Calculated properties

crystal  functional  remark  activation energy from the adsorbed reactant [eV]
the reaction Ta(CH3)(NH)Cl2* → Ta(CH3)NCl2* + H* on N-terminated ε-TaN(10-11)  optB88-vdW//rev-vdW-DF2  the same calculation in rev-vdW-DF2 missed its lab check; the barrier may be far too high, as the path may not begin at the reactant's lowest pose  1.08